First-principles data

r2SCAN+rVV10 with HSE06 band edges run on trigonal gallium phosphate (0001) contacted by hexagonal Nb2AlC(0001) (remark: this method failed a lab check: a barrier's change between two metals on one substrate) finished: n-SBH = 1.50 eV, p-SBH = 5.21 eV
r2SCAN+rVV10 with HSE06 band edges run on Fm-3m Ni(100) on Fm-3m BaO(100) (remark: this method failed a lab check: a barrier's change between two metals on one substrate) finished: n-SBH = 1.31 eV, p-SBH = 1.92 eV
r2SCAN+rVV10 with HSE06 band edges run on orthorhombic strontium hydride (100) contacted by fcc silver(111), lattice match 2 (remark: this method failed a lab check: a barrier's change between two metals on one substrate) finished: n-SBH = 1.34 eV, p-SBH = 2.87 eV
r2SCAN+rVV10 with HSE06 band edges run on silver(111)/zinc metatitanate (0001) (ilmenite type) interface finished: n-SBH = 2.33 eV
r2SCAN+rVV10 with HSE06 band edges run on cubic carbon(111) contacted by hexagonal strontium(0001) (remark: this method failed a lab check: a barrier's change between two metals on one substrate) finished: n-SBH = 3.88 eV, p-SBH = 1.42 eV
r2SCAN+rVV10 with HSE06 band edges run on tetragonal hafnium oxide (100) contacted by tetragonal Ta3B2(110) (remark: this method failed a lab check: a barrier's change between two metals on one substrate) finished: n-SBH = 1.93 eV, p-SBH = 4.38 eV
r2SCAN+rVV10 with HSE06 band edges run on monoclinic manganese phosphorus trisulfide (001) contacted by MAX-phase Ti2AlN(0001) (remark: this method failed a lab check: a barrier's change between two metals on one substrate) finished: n-SBH = 1.85 eV, p-SBH = 1.14 eV
r2SCAN+rVV10 with HSE06 band edges run on hexagonal CaTa4O11(10-12) contacted by hexagonal Nb2AlC(0001) (remark: this method failed a lab check: a barrier's change between two metals on one substrate) finished: n-SBH = 0.989 eV, p-SBH = 3.96 eV